First-principles data

r²SCAN+rVV10 shifted to the HSE06 gap predicts that C7H14ClNO6 in P-1 has a refractive index at 589 nm for light polarized at 41° to a of 1.54, a 589 nm refractive index along an indicatrix axis inclined at 46° to b of 1.62 and a 589 nm refractive index along an indicatrix axis inclined at 51° to b of 1.64.
r²SCAN+rVV10 shifted to the HSE06 gap predicts that SnGe2TeSe2 in Cmc2_1 has a refractive index along the a axis at 589 nm of 4.87, a refractive index along the b axis at 589 nm of 2.91 and a refractive index n_c at 589 nm of 3.50.
r²SCAN shifted to the HSE06 gap + spin-orbit coupling gives PbGa2Br4 in Cmmm a refractive index along the a axis at 589 nm of 2.60, a refractive index along the b axis at 589 nm of 2.62 and a refractive index n_c at 589 nm of 2.66.
r²SCAN shifted to the HSE06 gap predicts that GaSbO3 in Pcca has a refractive index along the a axis at 589 nm of 2.26, a refractive index along the b axis at 589 nm of 2.23 and a refractive index n_c at 589 nm of 2.09.
r²SCAN+rVV10 shifted to the HSE06 gap predicts that C6H16Cu2F4N2O6P2 in P2_1/c has a 589 nm refractive index for polarization 45° off the c-axis of 1.52, a refractive index at 589 nm for light polarized at 34° to a of 1.54 and a refractive index along the b axis at 589 nm of 1.55.
r²SCAN+U+rVV10 shifted to the HSE06 gap predicts that YCrI6 in C2 has a refractive index n for 589 nm light polarised normal to (001) of 2.64, a refractive index along the a axis at 589 nm of 2.78 and a refractive index along the b axis at 589 nm of 2.80.
r²SCAN shifted to the HSE06 gap gives LaHSe in P6_3/mmc a refractive index at 589 nm (E ⊥ c) of 2.81 and a refractive index n_c at 589 nm of 2.79.
r²SCAN+rVV10 shifted to the HSE06 gap gives C12H14I6N2 in P-1 a 589 nm refractive index along an indicatrix axis inclined at 35° to b of 1.93, a refractive index at 589 nm for light polarized at 5° to a of 2.04 and a 589 nm refractive index for polarization 25° off the c-axis of 3.73.